DFT results

cubic diamond (carbon), Fe interstitial defect, charge q = 0, 2S = 2 by PBEsol (partly with r2SCAN force constants) + T-matrix and Boltzmann transport (remark: the same calculation in r2SCAN missed its lab check; leaves out scattering by the defect's spin or reorientation; from a small supercell, whose images affect the defect strongly) => lattice thermal conductivity at 300 K (1e17 defects/cm³) 2280 W/(m K), lattice thermal conductivity at 300 K (1e18 defects/cm³) 2060 W/(m K), lattice thermal conductivity at 300 K (1e19 defects/cm³) 1230 W/(m K), lattice thermal conductivity at 300 K (1e20 defects/cm³) 410 W/(m K)
amorphous SiO2 of low density, one Ne atom, at one cell's bottleneck, in a ring of 9 Si and 9 O atoms, centred 2.68 Å from the nearest atom of the undisturbed glass, closest contact Ne to O 2.74 Å by r2SCAN+rVV10 (remark: the glass is a bond-switching model) => length of the hop over the barrier 3.8 Å, largest net move of an atom of the glass in the hop over the barrier 0.0 Å, barrier of that single hop from its shallower side (at coarser settings) 0.07 eV, barrier of that single hop from its deeper side (at coarser settings) 0.07 eV
aqueous conversion of [Mg(SO4)(H2O)5] (octahedral, singlet, ligand bound by 1 sulfuryl O) to [Mg(SO4)(H2O)4] (octahedral, singlet, ligand bound by 2 sulfuryl O), balanced by liquid water; ligand, in any protonation state: sulfate by r2SCAN-D4/SMD//B3LYP-D4 with no outer waters (remark: not checked against measurements) => standard Gibbs energy change at 25 °C 13.1 kJ/mol
CO$_2$ adsorbate on Si(111) with a complete Si–CH$_3$ termination layer, not dissociated, surface concentration 0.87E14 cm-2 by RPBE-D3//r2SCAN+rVV10 (remark: not checked against measurements; at best metastable, as a reacted form is lower in r2SCAN+rVV10) => adsorption energy (negative if bound) -0.14 eV